Calculated properties

| crystal | symmetry | case | method | vibrational wavenumber in the harmonic approximation using a cell with 64 sites and a single k point [1/cm] |
|---|---|---|---|---|
| diamond cubic Si | Fd-3m | B on Si's site next to Ge on Si's site, charge -1, C3v symmetry, local vibrational mode: the 2nd highest of 2 | PBEsol at r2SCAN's lattice | 548 |